First-principles data

Calculations on ZrHfSi (P63/mmc, hexagonal) with r2SCAN+rVV10 yield a ΔE_f of -0.6 eV/atom.
Calculations on ordered AlAs0.5Sb0.5 (P3m1, trigonal) (at 1 gigapascals) with AM05 yield a cell volume per atom of 26 Å^3/atom.
Calculations on NiPtNb2 (I4/mmm, tetragonal) with PBEsol yield a cell volume per atom of 15 Å^3/atom.
Calculations on PtSr2H4 (I4/mmm, tetragonal) (-2% (001) biaxial strain) with optB88-vdW (remark: without LO-TO splitting) yield an ω_max(Γ) of 1977 cm⁻¹.
Calculations on trigonal Se (P3121) (+1.6% biaxial strain in the (11-20) plane, other dimensions held) with HSE06+D3(BJ) yield a calculated E_gap of 1.5 eV. Measurements on unstrained Se (hexagonal, P3121) find a band gap of 1.74 eV (300 K, direct).
Calculations on CuAg3 (I4/mmm, tetragonal) with HSE06 yield a density of states within about 0.2 eV of the Fermi energy of 0.236 states/eV per atom and an average v_F of 15.01 10⁵ m/s.
With PET-OMat-S (machine-learned potential), we obtain for Pd3ZnY2 (R-3m, rhombohedral) an elastic stiffness constant C44 of 19.96 GPa, a Poisson's ratio from the Hill-averaged bulk and shear moduli of 0.345, a speed of sound (longitudinal, polycrystalline) of 4.199 km/s, an isotropic aggregate V_S of 2.045 km/s and a Debye temperature Θ_D from the average sound velocity of 256.7 K.
With r2SCAN, we obtain for Sn4AuCo (P4/mmm, tetragonal) a ΔE_f of 0.0 eV/atom.
With vdW-DF2, we obtain for D022 Pd3V (+2% (001) biaxial strain) a density of states within about 0.2 eV of the Fermi energy of 1.041 states/eV per atom, an average v_F of 2.534 10⁵ m/s, a spin polarization near E_F of 53.15 %, a maximum local spin moment of 1.059 Bohr magnetons, a strain-induced change in total energy of 6.572 meV atom⁻¹ and a mean in-plane normal stress in the tension-positive convention of 3.064 GPa.
Calculations on Mg2CdZnSe2S2 (C2) with LDA (remark: doubtful: it includes the strain energy of another functional's geometry) yield a ΔE_f of -1.0 eV/atom.
Calculations on Sr2AlNbO6 (Fm-3m) with r2SCAN yield a calculated direct band gap of 3.462 eV.
With HISS, we obtain for Al2PtHf6 (P-62m, hexagonal) (-2% (11-20) biaxial strain) a density of states within about 0.2 eV of the Fermi energy of 0.503 states/eV per atom, a strain-induced change in total energy of 12.37 meV atom⁻¹ and a mean in-plane normal stress in the tension-positive convention of -5.133 GPa.
Calculations on ZrTi2CdIn2 (I4/mmm) with r2SCAN+SOC yield a cell volume per atom of 20 Å^3/atom.
With r2SCAN+D3(BJ)-ATM, we obtain for Mg6GeO8 (Fm-3m, cubic) an average high-frequency dielectric constant of 2.991, a zero-frequency electronic refractive index (directional average) of 1.729 and an optical anisotropy Δn (n_e − n_o) of 0.000.
Calculations on Sr4P2HBr (R-3m, rhombohedral) with DD-PBE0 yield a calculated E_gap of 2.7 eV.
Calculations on MoCr (Fd-3m, cubic) (constrained to the VMo lattice) with OFR2 yield a magnetic moment of 0.0 μB/atom.
Calculations on Ta2InC (R3m) with r2SCAN yield a density of states within about 0.2 eV of the Fermi energy of 0.382 states/eV per atom and an average v_F of 5.202 10⁵ m/s.
With r2SCAN, we obtain for AlGa3PAs3 (Pmm2, orthorhombic) (+1% (001) biaxial strain) a calculated direct band gap of 1.445 eV.
With HSE06, we obtain for BiKO2 (C2/c, monoclinic) (+3% (010) biaxial strain) a calculated direct band gap of 2.685 eV.
Calculations on Al2ScLa (P4/mmm, tetragonal) with WC yield a density of states within about 0.2 eV of the Fermi energy of 0.578 states/eV per atom, an average v_F of 3.824 10⁵ m/s, a ħω_p (directional average) of 3.664 eV, an in-plane Drude plasma frequency of 3.840 eV, an unscreened plasma frequency along c of 3.285 eV and a ρ × λ (directional average) of 18.63 10⁻¹⁶ Ω m².
Calculations on MnCo2AgN (P4/mmm) with HSE06 (remark: without LO-TO splitting) yield an ω_max(Γ) of 653 cm⁻¹.
Calculations on ScPdPtSn (F-43m) with HSE06 yield a calculated E_gap of 0.0 eV.
Calculations on LuIr3B2 (P6/mmm) with PBEsol yield a cell volume per atom of 13 Å^3/atom.
With LDA, we obtain for Cd4HgSeTe4 (R3m, rhombohedral) (+1.5% (0001) biaxial strain) a cell volume per atom of 33 Å^3/atom.